a-HfO₂ with an OH site density of 6.7 sites/nm², reaction O-H* + Hf(NEtMe)4 → O-Hf(NEtMe)3* + HNEtMe (Hf(NEtMe)4 = tetrakis(ethylmethylamido)hafnium) at a full inhibitor layer of (dimethylamino)trimethylsilane (bound by SiMe3(NMe2) + H* → SiC3H9* + C2H7N; 2.5 per nm²), 1.19 nm² cell, gas at 10 Pa / transition-state theory on ωB97M-V//r²SCAN+rVV10 (remark: not checked against measurements; a surface atom is drawn up, over an unknown barrier; one patch of a glass that a learned potential made; other bonds change too; with estimated vibrations) / log10 of the rate constant of desorption of the gaseous product in s⁻¹ (250 °C): 9.3